DFT results

| formula | case | functional | remark | (+5/+4) charge transition level above the VBM of amorphous InGaZnO₄ [eV] |
|---|---|---|---|---|
| C on O's site near the interface of amorphous SiO2 on amorphous InGaZnO4 | 2.5 Å into the amorphous InGaZnO4 from interface 2 | HSE06 hybrid DFT | one site in one model; a metastable level; the glass itself may hold the carrier; includes a wider rearrangement of the stack; an unsure charge correction; this method missed its lab check | 0.72 |